Compound; Symmetry; System; Method; Remark; Result
Ba2PtBi (111); Fm-3m; -; DFT-r2SCAN; perhaps lowered by a distortion; surface energy σ 0.23 J m-2
ScZrNi2Sn2; P-4m2; (001) surface; RPBE; -; carbon adsorption energy calculated with the RPBE functional 2.37 eV
fourfold vacancy in ZrO2 at Δμ(O) = −4 eV; -; -; VASP (HSE06 single points, Freysoldt); Fermi level 2 eV below the conduction edge; formation energy (E_form) 1.93 eV
V8C7; Fm-3m; -; r2SCAN+rVV10; -; magnetic moment per atom 0.00 μB per atom